DFT results

We ran DFT (LDA) on ordered Ge0.25Si0.75C (space group P3m1, #156) (-1.5% (0001) biaxial strain, out-of-plane dimension fixed) and found that its energy difference ΔE with respect to the unstrained lattice is 9.449 meV/atom and its average of the two in-plane principal stresses (tension taken as positive) is -9.741 GPa.
We ran bond-order (force field) on ordered CdSe0.2Te0.8 (space group I-4, #82) (+1.5% strain applied along the [110] axis) and found that its energy difference ΔE with respect to the unstrained lattice is 0.962 meV/atom and its uniaxial stress (tension positive) is 0.637 GPa.
When MoHfO5 (space group Pmn2_1, #31) (+1.2% strain applied along the [010] axis) is calculated with SevenNet-l3i5+D3(BJ) (machine-learned potential), the energy difference ΔE with respect to the unstrained lattice is 1.516 meV/atom and the uniaxial stress (tension positive) is 2.792 GPa.
We ran RPBE+D3 on SnMg2GeO6 (space group R3, #146) (under +0.75% shear between [0001] and [11-20]) (remark: doubtful: it includes the strain energy of another functional's geometry) and found that its energy difference ΔE with respect to the unstrained lattice is 0.134 meV/atom.
When W3MoSe4Te4 (space group Cm) (+1.6% biaxial strain in the (100) plane, other dimensions held) is calculated with PBE+D3(BJ), the energy difference ΔE with respect to the unstrained lattice is 6.167 meV/atom and the average of the two in-plane principal stresses (tension taken as positive) is 2.917 GPa.
When SiGe (space group R-3m) (+1.5% biaxial strain in the (0001) plane, other dimensions held) is calculated with DFT-PBEsol, the energy difference ΔE with respect to the unstrained lattice is 6.043 meV/atom and the average of the two in-plane principal stresses (tension taken as positive) is 2.921 GPa.
When PdCoSi2 (space group P2_1, #4) (under biaxial strain of -1% in the (001) plane) is calculated with SevenNet-0 (machine-learned potential), the energy difference ΔE with respect to the unstrained lattice is 1.400 meV/atom and the average of the two in-plane principal stresses (tension taken as positive) is -1.672 GPa.
We ran DFT-PBE on Pt4PbBi2Sb (space group Pmm2) (-1.5% biaxial strain in the (001) plane) (remark: doubtful) and found that its energy difference ΔE with respect to the unstrained lattice is 4.728 meV/atom.
We ran DFT (r2SCAN) on ordered MgS0.5Se0.5 (space group P-4m2, #115) (+3.6% (001) biaxial strain, out-of-plane dimension fixed) and found that its energy difference ΔE with respect to the unstrained lattice is 21.44 meV/atom and its average of the two in-plane principal stresses (tension taken as positive) is 3.699 GPa.
We ran PET-OMAD-S (machine-learned potential) on Ba3ZrTi2O9 (space group Cmmm) (-0.8% uniaxial strain along [100]) and found that its energy difference ΔE with respect to the unstrained lattice is 0.695 meV/atom and its uniaxial stress (tension positive) is -2.110 GPa.
We ran DFT (LDA) on CaBaF2Cl2 (space group P4mm, #99) (+0.8% strain applied along the [001] axis) and found that its energy difference ΔE with respect to the unstrained lattice is 0.146 meV/atom and its uniaxial stress (tension positive) is 0.416 GPa.
When ordered Hf0.5Ti0.5B (space group Pmc2_1, #26) (under biaxial strain of -1.5% in the (001) plane) is calculated with PET-OMat-S (machine-learned potential), the energy difference ΔE with respect to the unstrained lattice is 7.737 meV/atom and the average of the two in-plane principal stresses (tension taken as positive) is -7.186 GPa.